DFT (r2SCAN) predicts that SrCdSbH (space group P4/nmm) has a mass density of 5.73 g cm⁻³ and a formation energy with respect to competing phases of -2 meV atom⁻¹.
optB86b-vdW gives Tl3In2Cl7 (space group P1) a mass density of 4.99 g cm⁻³.
r2SCAN+rVV10 predicts that Li2Cd2AsI3 (space group P-4m2) has a mass density of 4.42 g cm⁻³, a formation energy with respect to competing phases of 20 meV atom⁻¹ and a cohesive energy per atom of 2.51 eV per atom.
r2SCAN+rVV10 gives AcBr3 (space group Cmcm) a mass density of 6.09 g cm⁻³ and a cohesive energy per atom of 4.44 eV per atom. As measured, AcBr3 (P63/m) has a density of 5.85 g/cm³ (printed as specific gravity).
DFT (r2SCAN) predicts that AgAlTe2 (space group Pmc21) has a mass density of 5.27 g cm⁻³, a formation energy with respect to competing phases of 17 meV atom⁻¹ and a cohesive energy per atom of 3.17 eV per atom.
r2SCAN+rVV10 gives ordered PbTe0.5Se0.5 (space group R-3m) a mass density of 8.20 g cm⁻³, a formation energy with respect to competing phases of 8 meV atom⁻¹ and a cohesive energy per atom of 3.42 eV per atom.
r2SCAN+rVV10 gives LiGaGeSe4 (space group I-4) a mass density of 4.55 g cm⁻³ and a cohesive energy per atom of 3.51 eV per atom.
DFT (PBEsol) predicts that Mo2B (space group Cmcm) has a mass density of 9.39 g cm⁻³ and a Fermi-level density of states of 0.42 per eV per atom. In the lab, Mo2B (tetragonal, I4/mcm) shows a density of 9.31 g/cm³ (theoretical density).
DFT (PBEsol) predicts that ZrPtP (space group Pnma) has a mass density of 11.18 g cm⁻³ and a Fermi-level density of states of 0.40 per eV per atom.
r2SCAN+rVV10 gives Li2TeCl6 (space group P42/mnm) a mass density of 2.86 g cm⁻³, a formation energy with respect to competing phases of 32 meV atom⁻¹ and a cohesive energy per atom of 2.87 eV per atom.
DFT (r2SCAN) gives TbMnN2 (space group P4/mmm) a mass density of 8.36 g cm⁻³, a formation energy with respect to competing phases of 84 meV atom⁻¹ and a Fermi-level density of states of 0.23 per eV per atom.
r2SCAN+rVV10 predicts that RbCuSe (space group Cmcm) has a mass density of 4.28 g cm⁻³, a formation energy with respect to competing phases of 51 meV atom⁻¹ and a cohesive energy per atom of 3.30 eV per atom.
DFT (r2SCAN) predicts that UO2F2 (space group R-3m) has a mass density of 6.15 g cm⁻³, a formation energy with respect to competing phases of -103 meV atom⁻¹ and a cohesive energy per atom of 6.05 eV per atom. Experimentally, it has a density of 6.37 g/cm³ (computed from X-ray data).
r2SCAN+rVV10 gives BiAlCl6 (space group P-1) a mass density of 3.39 g cm⁻³, a formation energy with respect to competing phases of 5 meV atom⁻¹ and a cohesive energy per atom of 3.30 eV per atom.
rev-vdW-DF2 predicts that Ge2ICl7 (space group R3m) has a mass density of 2.37 g cm⁻³ and a formation energy with respect to competing phases of 37 meV atom⁻¹.
DFT (r2SCAN) predicts that La2Cd (space group I4/mmm) has a mass density of 6.53 g cm⁻³, a formation energy with respect to competing phases of -6 meV atom⁻¹ and a Fermi-level density of states of 0.72 per eV per atom.
r2SCAN+rVV10 predicts that KAuF6 (space group R-3) has a mass density of 5.23 g cm⁻³, a formation energy with respect to competing phases of -135 meV atom⁻¹ and a cohesive energy per atom of 2.98 eV per atom.
DFT (r2SCAN) gives PdBe3 (space group Pm-3m) a mass density of 5.59 g cm⁻³ and a Fermi-level density of states of 0.259 per eV per atom.
r2SCAN+rVV10 gives Ba2AlH7 (space group C2/c) a mass density of 3.71 g cm⁻³, a formation energy with respect to competing phases of -30 meV atom⁻¹ and a cohesive energy per atom of 3.01 eV per atom.
DFT (PBEsol) gives YMoSbO6 (space group Pca21) a mass density of 5.54 g cm⁻³.
DFT (r2SCAN) predicts that ThHf (space group Pnma) has a mass density of 12.48 g cm⁻³, a formation energy with respect to competing phases of 136 meV atom⁻¹, a cohesive energy per atom of 6.02 eV per atom and a Fermi-level density of states of 0.76 per eV per atom.
r2SCAN+rVV10 gives RbNa2Nb3O9 (space group Pmc21) a mass density of 4.86 g cm⁻³, a formation energy with respect to competing phases of 18 meV atom⁻¹ and a cohesive energy per atom of 6.03 eV per atom.
r2SCAN+D4 gives Ge(OH)F (space group P212121) a mass density of 3.58 g cm⁻³ and a formation energy with respect to competing phases of 70 meV atom⁻¹.
DFT (PBEsol) gives LuCo2Si2 (space group I4/mmm) a mass density of 8.44 g cm⁻³ and a Fermi-level density of states of 0.50 per eV per atom.
DFT (r2SCAN) gives Ba3SnN (space group P63/mmc) a mass density of 5.23 g cm⁻³, a formation energy with respect to competing phases of 11 meV atom⁻¹, a cohesive energy per atom of 3.57 eV per atom and a Fermi-level density of states of 0.63 per eV per atom.
DFT (r2SCAN) predicts that CsDy2Cu3S5 (space group Cmcm) has a mass density of 5.78 g cm⁻³ and a formation energy with respect to competing phases of -5 meV atom⁻¹.
DFT (r2SCAN) gives NaLi2CaF5 (space group Pmm2) a mass density of 2.73 g cm⁻³ and a cohesive energy per atom of 4.59 eV per atom.
DFT (r2SCAN) gives Na6ZrO5 (space group I4mm) a mass density of 3.23 g cm⁻³, a formation energy with respect to competing phases of 13 meV atom⁻¹ and a cohesive energy per atom of 4.27 eV per atom.
DFT (r2SCAN) gives double perovskite Cs2NaBiF6 a mass density of 5.29 g cm⁻³ and a cohesive energy per atom of 3.86 eV per atom.
DFT (r2SCAN) gives Sr3ClF5 (space group Amm2) a mass density of 4.49 g cm⁻³ and a cohesive energy per atom of 5.17 eV per atom.
DFT (r2SCAN) predicts that K3Cd2F7 (space group Cmc21) has a mass density of 3.82 g cm⁻³, a formation energy with respect to competing phases of 5 meV atom⁻¹ and a cohesive energy per atom of 3.64 eV per atom.
DFT (r2SCAN) predicts that monoclinic GaAlO3 (space group C2/m) has a mass density of 4.89 g cm⁻³, a formation energy with respect to competing phases of 2 meV atom⁻¹ and a cohesive energy per atom of 5.69 eV per atom.